Simulation summary

SrPd2As2 (I4/mmm, No. 139), Ge dopant on an As site (Ge_As), 1/10 substitution / r2SCAN / lattice constant a: 4.403 Å / lattice constant c: 10.28 Å / mean distance from the doped site to its 5 nearest neighbours: 2.505 Å / change in volume per atom: 0.036 %
AlCu (R-3m, No. 166), Fe dopant on a Cu site (Fe_Cu), 1/16 substitution / LDA / lattice constant a: 2.717 Å / lattice constant c: 12.05 Å / mean distance from the doped site to its 12 nearest neighbours: 2.616 Å / change in volume per atom: -0.876 %
hexagonal zinc telluride (P6_3mc, No. 186) / PBEsol / lattice constant a: 4.279 Å / lattice constant c: 7.039 Å [lab value: a = 4.31, c = 7.09 Å (hexagonal high-temperature form, high-temperature form, above 430 C)]
selenium (Se) (Pbam, No. 55), I substitutional (I_Se), doped with 3.12% iodine / PBEsol / lattice constant a: 4.190 Å / lattice constant b: 8.294 Å / lattice constant c: 2.720 Å / mean distance from the doped site to its 6 nearest neighbours: 3.057 Å / change in volume per atom: 5.947 %
ordered In1.5Ga0.5O3 (R3, No. 146), Ge dopant on an In site (Ge_In) (site 3 of 3), 1/12 substitution / PBE / lattice constant a: 5.442 Å / lattice constant c: 14.44 Å / mean distance from the doped site to its 6 nearest neighbours: 1.997 Å / change in volume per atom: -0.539 %
C15 ZrZn2 (Fd-3m, No. 227) / r2SCAN / lattice constant a: 7.346 Å [lab value: a = 7.39 Å (cubic)]
ScVS2Se2 (P3m1), Br substituting for S (next to 3 V), 1 in 8 / PBE+D3(BJ) / lattice constant a: 3.337 Å / lattice constant c: 12.63 Å / mean distance from the doped site to its 3 nearest neighbours: 2.579 Å / change in volume per atom: 1.711 %
copper tungsten sulfide (Cu2WS4), As dopant on a S site (As_S) in a sheet, doped with 25% arsenic / r2SCAN / lattice constant a: 5.468 Å / height between the outermost atoms: 2.615 Å / mean distance from the doped site to its 3 nearest neighbours: 2.395 Å / change in area per atom: 1.700 %
HfZr3CN3 (I4mm, No. 107) / PBEsol / lattice constant a: 4.567 Å / lattice constant c: 9.147 Å
nickel monoaluminide (NiAl), thin (110)-oriented layer, with a thickness of about 8 Å / PBEsol / lattice constant a: 2.862 Å / lattice constant b: 4.047 Å / mean distance to the nearest neighbour: 2.432 Å / height between the outermost atoms: 6.228 Å
C15 ScAl2 (Fd-3m), Zr substituting for Sc, 1 in 8 / r2SCAN / lattice constant a: 7.547 Å / mean distance from the doped site to its 16 nearest neighbours: 3.153 Å / change in volume per atom: -0.384 %
Mo3ReS6Se2 (Cm, No. 8), Cl dopant on a S site (Cl_S) (site 1 of 6), doped with 16.7% chlorine / PBE+D3(BJ) / lattice constant a: 25.66 Å / lattice constant b: 3.147 Å / lattice constant c: 5.478 Å / mean distance from the doped site to its 3 nearest neighbours: 2.723 Å / change in volume per atom: 1.853 %